DFT results

At the r2SCAN+U level, PbFe3(P2O7)2 (#14) shows an electron mass (along a) of 5.3 m_e. At the r2SCAN+rVV10 level, Bi3TeBr7 (#156) shows an electron mass (in the ab plane) of 0.31 m_e and an electron mass (along c) of 1.9 m_e. At the r2SCAN+rVV10 level, K2PaU2S6 (#12) shows an electron mass (along b) of 0.57 m_e, an electron mass (at 6° from a) of 0.66 m_e and an electron mass (at 6° from the normal to the ab plane) of 1.2 m_e. At the r2SCAN+rVV10 level, LiSbAt4 (C2/m) shows an electron mass (along b) of 0.12 m_e, an electron mass (at 6° from a) of 0.25 m_e and an electron mass (at 6° from the normal to the ab plane) of 0.56 m_e. At the r2SCAN+rVV10 level, PrPdI (#164) shows an electron mass (in the ab plane) of 1.7 m_e and an electron mass (along c) of 7.7 m_e. At the r2SCAN+rVV10 level, Sr4Te3S (#13) shows an electron mass (at 3° from [101]) of 0.36 m_e, an electron mass (along b) of 0.38 m_e and an electron mass (at 3° from [10−1]) of 0.40 m_e. At the r2SCAN+rVV10 level, Tl2TmInBr6 (#146) shows an electron mass (in the ab plane) of 3.6 m_e and an electron mass (along c) of 0.70 m_e. According to r2SCAN+rVV10, C5H8N2O5 (#2) has an electron mass (at 7° from c) of 5.8 m_e, an electron mass (at 14° from the normal to the bc plane) of 13 m_e and an electron mass (at 26° from the normal to the ac plane) of 43 m_e.